Q: What does HISS give for Sc2AsSb [No. 194] (remark: doubtful)?
A: The D(E) averaged from about 0.4 eV below to about 0.4 eV above EF is 0.100 states/eV per atom.

Q: What does HSE03 give for Ge substituting for In in Ca2Au3InAl4 [P-4m2] (1 in 4)?
A: The D(E) averaged from about 0.4 eV below to about 0.4 eV above EF is 0.345 states/eV per atom.

Q: What does HSEsol give for the point defect Pb(Ag) in AgAu2InSb2 [No. 115] (1 in 4)?
A: The D(E) averaged from about 0.4 eV below to about 0.4 eV above EF is 0.303 states/eV per atom.

Task: estimate the DFT-r2SCAN result for the point defect V(Cu)^{×} in PdAu3Cu2In3 [No. 189] (27-atom cell).
Answer: D(E) averaged from about 0.4 eV below to about 0.4 eV above EF 0.348 states/eV per atom

Q: What does DFT-HSE06 give for the point defect Pd(Rh) (9-fold site) in YRh4Ga6 [No. 187] (1 in 12)?
A: The D(E) averaged from about 0.4 eV below to about 0.4 eV above EF is 0.300 states/eV per atom.

Q: What does DFT (LDA) give for the point defect V(Pd)^{×} (site 3 of 3) in Mg6Pd5Sn [No. 12] (24-atom cell)?
A: The D(E) averaged from about 0.4 eV below to about 0.4 eV above EF is 0.346 states/eV per atom.

Q: What does BLYP give for MoW2O8 [No. 38]?
A: The D(E) averaged from about 0.4 eV below to about 0.4 eV above EF is 0.303 states/eV per atom.

Task: estimate the DFT-HSE06 result for IrPtGe4 [No. 141].
Answer: D(E) averaged from about 0.4 eV below to about 0.4 eV above EF 0.201 states/eV per atom

Q: What does WC give for W2Mo2RuRhCo10 [No. 44]?
A: The D(E) averaged from about 0.4 eV below to about 0.4 eV above EF is 0.893 states/eV per atom, the spin polarisation near the Fermi level is -0.62 % and the maximum local spin moment is 0.217 μ_B.

Q: What does DFT-HSE06 give for Sr12Y6CdAg11 [No. 38]?
A: The D(E) averaged from about 0.4 eV below to about 0.4 eV above EF is 0.710 states/eV per atom.

Task: estimate the DFT-HSE06 result for the point defect Ni(Ga)^{×} in MgRuNiGa [No. 216] (32-atom cell).
Answer: D(E) averaged from about 0.4 eV below to about 0.4 eV above EF 0.362 states/eV per atom

Task: estimate the r2SCAN+SOC result for Ba7YAu2Ga2 [No. 74] (far pair).
Answer: D(E) averaged from about 0.4 eV below to about 0.4 eV above EF 0.894 states/eV per atom